Formula & Case & Theory & Remark & log10 of the net rate per site in s⁻¹ at 150 °C, for this reaction in the absence of competing ones & log10 of the net rate per site in s⁻¹ at 250 °C, for this reaction in the absence of competing ones & log10 of the net rate per site in s⁻¹ at 350 °C, for this reaction in the absence of competing ones \\
\hline
amorphous SiO2 with 4.1 OH per nm² & reaction Mo(CO)6 → Mo(CO)5* + CO at a full inhibitor layer of methanesulfonic acid (bound by MeSO3H + OH* → CH3SO3* + H2O; 3.4 per nm²), less one molecule per cell,, 1.45 nm² cell, gas at 10 Pa & transition-state theory on r2SCAN+rVV10 & not checked against measurements; one patch of a glass that a learned potential made; the slab has a lower form; with estimated vibrations & -7.9 & -6.3 & -5.2 \\
bare (0001) face of ruthenium & reaction Ru(EtCp)2 → C14H17Ru* + H* (by C-H scission; Ru(EtCp)2 = bis(ethylcyclopentadienyl)ruthenium) at a full inhibitor layer of 1,3-dimethylimidazol-2-ylidene (bound by IMe → C5H7N2* + ½ H2; 3.8 per nm²), less one molecule per cell,, 1.57 nm² cell, gas at 10 Pa & transition-state theory on optB88-vdW//r2SCAN+rVV10 & not checked against measurements; assumes that the H is carried off; with estimated vibrations & -0.3 & -0.6 & -0.7 \\
a-Si$_3$N$_4$ slab terminated by NH$_2$ (4.3 nm⁻²) and NH (4.3 nm⁻²) & reaction [C5H7O2]* + Hf(OtBu)4 → OtBu* + [C5H7O2]Hf(OtBu)3 (Hf(OtBu)4 = tetrakis(tert-butoxo)hafnium) at a full inhibitor layer of acetylacetone (enol) (bound by Hacac + NH2* → C5H7O2* + NH3; 3.4 per nm²), less one molecule per cell,, 1.16 nm² cell, gas at 10 Pa & transition-state theory on HSE06-D3(BJ)//r2SCAN+rVV10 & not checked against measurements; crowded by its periodic images; from a constrained structure, not a true saddle; its edge-sharing tetrahedra may be unusually reactive; one patch of a glass that a learned potential made; the final products' energy is unknown; the slab has a lower form; with estimated vibrations & -54.8 & -45.7 & -39.5 \\